BIn$_3$P$_4$ (R$\bar{3}$m), at 6 GPa; DFT (r2SCAN) (remark: doubtful: the k-mesh, or the interpolation on it, may be too coarse); electronic DOS in a window of about ±0.2 eV centered on the Fermi energy 0.385 states/eV per atom
AgAl$_2$Cu$_2$Rh$_3$ (Pmmm), -0.8% uniaxial strain along [010]; AM05; electronic DOS in a window of about ±0.2 eV centered on the Fermi energy 0.360 states/eV per atom
FeMn (Cmmm), +1.2% biaxial strain in the (010) plane; HSE12s (remark: doubtful: the run may have ended in a false, metastable or unconverged electronic or spin state); electronic DOS in a window of about ±0.2 eV centered on the Fermi energy 0.410 states/eV per atom; spin polarization around the Fermi energy -52.53 %; maximum atom-resolved spin moment 3.650 Bohr magnetons
AuPd$_2$V (R$\bar{3}$m); MS-B86bl; electronic DOS in a window of about ±0.2 eV centered on the Fermi energy 0.853 states/eV per atom; ⟨v$_F$⟩ 4.351 10⁵ m/s